Simulation summary

r²SCAN+U predicts that orthorhombic CaV4O10 in Pmm2 has an average on-site IFC (Ca) of 117 N/m, an average on-site IFC (V) of 595 N/m and an average on-site IFC (O) of 253 N/m.

HSE06 with spin–orbit coupling gives p-type conduction in monoclinic zinc hydrogen sulfate (Zn(HSO4)2) in P2_1/c a S at carrier concentration 1e+18 cm⁻³ and T = 900 K of 786 μV/K, a S at carrier concentration 1e+19 cm⁻³ and T = 900 K of 588 μV/K, a S at carrier concentration 1e+20 cm⁻³ and T = 900 K of 391 μV/K and a S at carrier concentration 1e+21 cm⁻³ and T = 900 K of 200 μV/K.

r²SCAN predicts that orthorhombic CaNbO3 in Pnma has a pressure derivative of the highest mode frequency of 5.2 cm-1/GPa, a Grüneisen constant of the highest-frequency vibration of 1.37, a minimum mode Grüneisen parameter for frequencies at or above 50 cm-1 of 0.2 and a volumetric elastic modulus of 180 GPa.

r²SCAN gives LaTiTaO6 in C2 (remark: signs depend on the cell's orientation) a piezoelectric polarisation per unit strain, e14 of 0.10 C m⁻², a piezoelectric polarisation per unit strain, e16 of -0.02 C m⁻², a piezoelectric polarisation per unit strain, e21 of -0.04 C m⁻², a piezoelectric polarisation per unit strain, e22 of 0.15 C m⁻², a piezoelectric polarisation per unit strain, e23 of -0.13 C m⁻² and a piezoelectric polarisation per unit strain, e25 of 0.07 C m⁻².